| Formula | Space group | Functional | Average distance between Mo and its 3 nearest neighbours [angstrom] | Average distance between W and its 3 nearest neighbours [angstrom] |
|---|---|---|---|---|
| monoclinic MoW5Ru2C2N2 | C2, no. 5 | r²SCAN | 2.129 | 2.109 |